Simulation summary

[r2SCAN+rVV10] Mo2SSe3 (Pmn21), sheet, 2 layers (remark: doubtful): conduction band minimum below the vacuum level = 4.5 eV
[PBE+D3(BJ)] ordered Hf0.5Zr0.5SeTe (P2/m, #10), 2D slab, 1 ML (remark: doubtful): work function = 4.9 eV
[DFT-PBEsol] InScO3 (11-20) (P3m1, #156), t_film = 6.7 Å: ionization energy = 5.3 eV
[DFT-PBE] zinc-blende InP (F-43m, #216): K_0 = 60 GPa [observed: bulk modulus = 72.3 GPa (zincblende, 300 K, derived from measured elastic stiffnesses)]
[DFT-PBEsol] GeSi5 (P2/m, #10), As replacing Ge (As(Ge)), 1 of 4 replaced: substitution energy E_sub = 0.4 eV
[DFT-PBEsol] Na5Li3O4 (P-43m): formation energy = -1.3 eV/atom
[PET-MAD-S 1.6 (machine-learned potential)] SrLaBi (I4/mmm): G_VRH = 21.59 GPa, VRH Young's modulus = 53.52 GPa, elastic modulus C11 = 52.88 GPa, elastic modulus C12 = 18.37 GPa, elastic modulus C13 = 23.53 GPa, elastic modulus C33 = 78.85 GPa
[SevenNet-l3i5 (machine-learned potential)] ordered ZnHf0.25Zr0.75O3 (R3, #146): G_VRH = 61.59 GPa, VRH Young's modulus = 161.8 GPa, maximum phonon frequency at Γ (simulation cell) = 712.4 cm-1, energy of mixing ΔE_mix (reference states: ZnZrO3 and ZnHfO3, both in space group R3c) = 0.342 meV/atom, Poisson's ratio (Hill) = 0.314, longitudinal sound velocity v_l (polycrystalline) = 6.047 km/s
[EAM (force field)] Pd2Au3 (C2/m, #12): G_VRH = 34.76 GPa, VRH Young's modulus = 97.80 GPa
[DFT-PBEsol] NaAg2 (Fd-3m, #227), neutral vacancy on the Na sublattice (V(Na)), cell size N_atoms = 24: electronic density of states near the Fermi level (within about 0.4 eV) = 0.275 states/eV per atom
[PBE+D3(BJ)] LiI (P63mc, #186): formation energy = -1.5 eV/atom [observed: LiI (cubic, Fm-3m): formation enthalpy = -270.3 kJ/mol (298 K)]
[PET-MAD-S 1.6 (machine-learned potential)] Sn3SiGeC3 (P3m1, #156), 2D slab, 1 ML (remark: doubtful: it includes the strain energy of another functional's geometry): formation energy = 0.5 eV/atom